First-principles data

| compound | system | functional | remark | result |
|---|---|---|---|---|
| p-OSG (SiCOH) with 2 CH3 per 3 Si (cell composition Si27C18O45H54) | reaction Si-CH3 + HCl → Si-Cl + CH4 of one molecule with one Si-CH3 bond, one bond chosen as representative, 1.83 Å long, coordination 3 O + 1 C at the attacked Si and 3 H + 1 Si at the leaving C, angles to the bond at that C 110°, 110°, 112° | r²SCAN+rVV10 | this method missed its lab check on reaction energies; the glass is a bond-switching model | Gibbs free energy of reaction at 25 °C with the byproduct released to the gas phase and each gas at 1 bar -0.92 eV; Gibbs free energy of reaction at 400 °C with the byproduct released to the gas phase and each gas at 1 bar -0.87 eV; Gibbs free energy of reaction at 900 °C with the byproduct released to the gas phase and each gas at 1 bar -0.78 eV |
| hydrogenated amorphous silicon carbonitride (SiCN:H) with 39% H (modelled as Si36N22C28H54) | reaction Si-C + CH3OH → Si-OCH3 + H-C of one molecule with one Si-C bond, at one 1.92 Å bond picked for a low transition state, with the attacked Si bonded to 2 N and 2 C, and the leaving C to 1 H and 3 Si at angles of 93°, 102° and 146° to the bond | r²SCAN+rVV10 | this method missed its lab check on reaction energies; the glass is a bond-switching model | reaction Gibbs energy at 25 °C and 1 bar partial pressure of each gas -0.49 eV; reaction Gibbs energy at 400 °C and 1 bar partial pressure of each gas 0.18 eV; reaction Gibbs energy at 900 °C and 1 bar partial pressure of each gas 1.04 eV |